r2SCAN gives Ca7Ag2Au2 [No. 44] a real part of the dielectric function at 633 nm of -12 and an optical dielectric constant (imaginary part, 633 nm) of 8.2.
r2SCAN predicts that Sr2Ir4InGa3 [No. 115] has an average Sr Bader charge of 1.42 e, an average Ir Bader charge of -1.19 e, an average In Bader charge of 0.58 e and an average Ga Bader charge of 0.45 e.